## Sc9Mg3O2 [#164]
r2SCAN meta-GGA results
density: 3.04 g/cm³
energy above competing phases: 36 meV/atom
cohesive energy: 4.28 eV/atom
states at Fermi level: 0.83 per eV per atom

## SmGaTe2 [#11]
r²SCAN+rVV10 results
density: 7.18 g/cm³
energy above competing phases: 26 meV/atom